Q: What does GGA-PBEsol give for Nb2V2Pt (Pm) (Pm order with 52% unlike pairs)?
A: The cell volume per atom is 15 A^3/atom.

Task: estimate the rev-vdW-DF2 result for PdV2Se6 (C2/m).
Answer: cell volume per atom 20 A^3/atom

Q: What does r2SCAN+D3(BJ) give for CIN (Pmmn) (remark: doubtful: it relaxed to a cell whose proportions differ from the given one's by over 8%)?
A: The hole conductivity effective mass (directional harmonic mean) is 1.157 m0.

Task: estimate the HSE result for Cu6CAs2 (P-31m) (at 10 GPa).
Answer: computed bandgap energy 0.0 eV

Task: estimate the optB88-vdW result for FeSbO4 (ferric antimonate) (I4_1md) (+2.4% biaxial strain in the (001) plane).
Answer: maximum site-projected spin moment 3.867 μ_B

Q: What does MACE-MPA-0 (machine-learned potential) give for Sr2HfBiO6 (P2_1/c)?
A: The cell volume per atom is 15 A^3/atom.

Task: estimate the WC result for Ti3Ga (I4/mmm) (+3% biaxial strain in the (001) plane, other dimensions held).
Answer: D(E) averaged from about 0.2 eV below to about 0.2 eV above EF 1.030 states/eV per atom and avg. Fermi velocity vF 2.274 10⁵ m/s

Task: estimate the N12 result for VIrSe4 (C2/m).
Answer: D(E) averaged from about 0.2 eV below to about 0.2 eV above EF 0.929 states/eV per atom, spin polarization around the Fermi energy 35.91 % and maximum site-projected spin moment 0.947 μ_B

Task: estimate the GGA-PBEsol result for Co2AgNi5 (P2) (+0.75% biaxial strain in the (001) plane).
Answer: D(E) averaged from about 0.2 eV below to about 0.2 eV above EF 1.277 states/eV per atom, spin polarization around the Fermi energy -73.57 %, maximum site-projected spin moment 1.720 μ_B, strain energy per atom 1.478 meV/atom and average of the two in-plane principal stresses (tension taken as positive) 2.976 GPa

Task: estimate the PET-OMat-S+D3(BJ) (machine-learned potential) result for SnZrBr6 (C2/m).
Answer: Voigt–Reuss–Hill shear modulus 8.87 GPa, Young's modulus E in the Hill approximation 22.69 GPa and Poisson's ratio νH in the Hill approximation 0.280

Task: estimate the OFR2 result for Ca2CuAgMnO2S2 (I-4m2).
Answer: D(E) averaged from about 0.2 eV below to about 0.2 eV above EF 0.262 states/eV per atom, spin polarization around the Fermi energy -53.10 % and maximum site-projected spin moment 3.744 μ_B

Q: What does HSE give for Hf3SnSe7Te (P3m1)?
A: The D(E) averaged from about 0.4 eV below to about 0.4 eV above EF is 0.120 states/eV per atom.

Q: What does r²SCAN give for RhPt5Ni4 (P4/mmm)?
A: The computed bandgap energy is 0.0 eV.

Task: estimate the r²SCAN result for Mg3Cd3Se5Te (P3m1).
Answer: hole conductivity effective mass (directional harmonic mean) 0.371 m0

Task: estimate the r²SCAN result for Mg3Y2Co2 (C2/m) (+1.5% biaxial strain in the (010) plane).
Answer: lattice parameter along the a axis 10.23 angstrom, lattice constant b 4.103 angstrom, lattice parameter c 7.025 angstrom, ρ 4.204 g/cm³, mean nearest-neighbor separation 2.618 angstrom and shortest Y nearest-neighbour distance 2.876 angstrom

Q: What does GGA-PBEsol give for HgPbSTe (R3m) (remark: doubtful: the gap is so narrow that the bands may be crossed or inverted)?
A: The computed bandgap energy is 0.1 eV.

Task: estimate the r2SCAN+D3(BJ) result for Ga2SeS (Cm) (-2% uniaxial strain along [100]).
Answer: strain energy per atom 1.731 meV/atom and longitudinal stress in uniaxial tension (+) or compression (−) -1.313 GPa

Task: estimate the EAM (force field) result for Pd5Cu3 (C2/m).
Answer: structural energy difference relative to the P4/mmm form 71.06 meV/atom

Task: estimate the PET-OMAD-S+D3(BJ) (machine-learned potential) result for Ba4AsTe2Br (I4/mmm).
Answer: cell volume per atom 38 A^3/atom

Task: estimate the r²SCAN result for Lu3AlO6 (Cmc2_1) (+2.4% biaxial strain in the (100) plane).
Answer: electron effective mass 0.37 m0

When unstrained WO3 (phase not stated) is measured, the Debye temperature is 380 K (1 to 55 K, calorimetric, heat capacity).
Task: estimate the PET-MAD-S 1.6 (machine-learned potential) result for WO3 (tungstia) (R-3c) (on the lattice of TeO3).
Answer: single-crystal elastic constant C44 116.6 GPa, Poisson's ratio νH in the Hill approximation 0.117, polycrystalline longitudinal sound velocity 4.948 km s⁻¹, polycrystalline transverse sound velocity 3.258 km s⁻¹ and Debye temperature from elastic wave velocities 469.8 K

Q: What does MACE-MPA-0 (machine-learned potential) give for LaYP2 (R-3m)?
A: The lowest optical-branch frequency at the BZ center (negative for an imaginary mode) is 108.8 cm-1.

Q: What does r2SCAN+SOC give for In2BiS (P4/mmm)?
A: The enthalpy of formation is -0.2 eV per atom.

Task: estimate the r²SCAN result for SrPb4Se4S (Immm) (-3% biaxial strain in the (100) plane, other dimensions held).
Answer: strain energy per atom 22.06 meV/atom and average of the two in-plane principal stresses (tension taken as positive) -4.259 GPa

Task: estimate the GGA-PBEsol result for AuBiTe (C2/c) (remark: doubtful: it relaxed to a cell whose proportions differ from the given one's by over 8%).
Answer: cell volume per atom 27 A^3/atom

Q: What does HSE give for Cs2AuSb (Cmcm) (remark: doubtful)?
A: The electron effective mass is 0.56 m0.

Task: estimate the HSE06@PBE result for In5Ga3Se8 (P3m1) (+2% uniaxial strain along [11-20]).
Answer: computed direct gap Eg,dir 0.949 eV

Task: estimate the HSE result for CsNaBr2 (P4/nmm) (-1.5% biaxial strain in the (001) plane).
Answer: cell volume per atom 39 A^3/atom

Q: What does MN12-SX give for Cs2InCl5 (P4/mmm)?
A: The computed bandgap energy is 3.8 eV.

Task: estimate the v2-sregTM result for Co5Ge3 (Cmmm).
Answer: magnetic moment 0.1 Bohr magnetons per atom

Task: estimate the HSE result for KNa2P (Pmmn).
Answer: computed direct gap Eg,dir 0.887 eV

Q: What does GGA-PBEsol give for ZnGaAsS (R3m) (+1.6% biaxial strain in the (0001) plane)?
A: The strain energy per atom is 4.451 meV/atom and the average of the two in-plane principal stresses (tension taken as positive) is 2.408 GPa.